Task: estimate the r2SCAN+rVV10//rev-vdW-DF2 result for CH3 adsorbed on Al-terminated γ-TiAl(110) precovered with 4.4 N(CH3)2 per nm² (1.37 nm² cell) (remark: the same calculation in rev-vdW-DF2 missed its lab check on clean surfaces; the slab's lower magnetic state isn't used).
Answer: adsorption energy, with more negative values meaning stronger binding -1.58 eV and change in adsorption energy relative to the clean surface (positive = weaker binding) 0.10 eV

Task: estimate the optB88-vdW//rev-vdW-DF2 result for SiH₄* on Mo₃Si(110) (Si-terminated) with 5.9 I per nm² pre-adsorbed (1.35 nm² cell) (remark: the same calculation in rev-vdW-DF2 missed its lab check on clean surfaces).
Answer: adsorption energy, with more negative values meaning stronger binding -0.22 eV

Task: estimate the rev-vdW-DF2 result for AlHCl₂ adsorbed on Al/Cu-terminated θ-CuAl₂(101) (remark: this method missed its lab check).
Answer: adsorption energy, with more negative values meaning stronger binding -1.43 eV and formation energy referenced to solid Al and gas-phase HCl and H₂ -3.10 eV

Task: estimate the r2SCAN+rVV10 result for Ta(NMe2)5 adsorbed on bare hexagonal La2O3(0001) (coverage 0.83 per nm², intact) (remark: not checked against measurements).
Answer: Ead (negative values indicate attraction to the surface) -1.39 eV

Q: What does rev-vdW-DF2//r2SCAN+rVV10 give for Si2Cl6 adsorbed on a free monolayer of WSe2 (coverage 0.66 per nm², intact) (remark: not checked against measurements)?
A: The Ead (negative values indicate attraction to the surface) is -0.44 eV.

Task: estimate the rev-vdW-DF2 result for CH3CHCHC(CH3)O adsorbed on Al-terminated Ni2Al3(10-11) (remark: this method missed its lab check).
Answer: adsorption energy, with more negative values meaning stronger binding -3.18 eV and E_f [CH₄(g)/H₂O(g)/H₂(g) reference] 2.22 eV

Q: What does RPBE-D3//r2SCAN+rVV10 give for SiH₂Cl₂ on the clean SrO-terminated tetragonal SrTiO₃(001) surface (coverage 0.83 per nm², intact) (remark: not checked against measurements; the real surface's reconstruction is left out; a bond of the surface opens)?
A: The Ead (negative values indicate attraction to the surface) is -2.90 eV.

Task: estimate the RPBE//rev-vdW-DF2 result for SiCl4 adsorbed on Si-terminated tetragonal MoSi2(112) precovered with 3.6 (Cp) per nm² (1.65 nm² cell) (remark: the same calculation in rev-vdW-DF2 missed its lab check on clean surfaces; the search may have missed a lower arrangement of the layer).
Answer: adsorption energy, with more negative values meaning stronger binding 0.25 eV